Simulation summary

According to LAK on r2SCAN geometries, an O atom (bonded to 1 Ga and 3 Zn; 3.64 Å from the defect) at an O vacancy holding one H (charge +1; as H on metal; the missing O was bonded to 1 Ga and 2 Zn; nearest metals Zn at 2.1 Å, Ga at 2.2 Å, Zn at 2.5 Å, Zn at 3.3 Å and Ga at 3.8 Å) in low-density amorphous structure of InGaZnO4 at 5.53 grams per cubic centimetre (remark: such values missed their lab check; a learned potential made the glass; includes a lasting rearrangement of the glass) has a quadrupole coupling C_Q of ¹⁷O of 1.90 MHz.